Calculated properties

According to r2SCAN+D4, Cd2Hg4S3Se3 (P1) has an enthalpy of mixing ΔH_mix from the Cmc21 end members CdHg2S3 and CdHg2Se3 of -1.150 meV per atom. At the r2SCAN+D4 level, Cd2Hg4SSe5 (Cm) shows an enthalpy of mixing ΔH_mix from the Cmc21 end members CdHg2S3 and CdHg2Se3 of -0.815 meV per atom.